We ran GGA-PBEsol on Ag7Ni2 [I4/mmm, no. 139] and found that its formation energy is 0.12 eV per atom.
We ran HSE on BrCoTe [P2_1/m, no. 11] and found that its computed smallest direct gap is 1.616 eV.
When Ba4Sr3MgSi4 [Pm] is calculated with HSE, the computed smallest direct gap is 0.527 eV.
When N2NbY [P-6m2, no. 187] is calculated with r²SCAN, the density is 7.069 g/cm³, the mean distance to the nearest neighbour is 2.279 Å, the lattice constant a is 3.213 Å and the lattice constant c is 22.05 Å.
We ran r²SCAN on Ge2Si3Sn2 [R3m, no. 160] (+1.6% biaxial strain in the (0001) plane, other dimensions held) and found that its computed band gap is 0.00 eV.
When Sn2SeTe [Pmn21] (+2.4% uniaxial strain along [100]) is calculated with rev-vdW-DF2, the volume is 30.1 Å³ per atom.
We ran GGA-PBEsol on BiNdO2Te [P2_1/m, no. 11] and found that its mean distance from the Nd site to its 4 nearest neighbours is 2.308 Å.
When ZrFeCoSi [P4222] is calculated with GGA-PBEsol, the volume is 12.8 Å³ per atom.